Calculated properties

| crystal | symmetry | system | functional | remark | result | observed |
|---|---|---|---|---|---|---|
| AlB2-type zirconium boride | - | +1% biaxial strain in the (10-10) plane | GGA-PBEsol | - | lattice parameter c 3.541 Å; D$_{calc}$ 6.096 g cm⁻³; average nearest-neighbor distance 2.055 Å; shortest bond length from B to its first coordination sphere 1.815 Å; longest B bond length in the first coordination shell 1.835 Å; strain perpendicular to the (10$\bar{1}$0) plane -0.315 % | unstrained ZrB2 (P6/mmm): a = 3.17, c = 3.53 Å, density = 6.17 g/cm³ (ceramic, hot-pressed) |
| scheelite-type barium molybdate(VI) | I4$_1$/a, No. 88 | at 6 GPa | GGA-PBEsol | doubtful | lattice parameter c 12.12 Å | BaMoO4 (scheelite, I41/a) at ambient pressure: a = 5.56, c = 12.76 Å |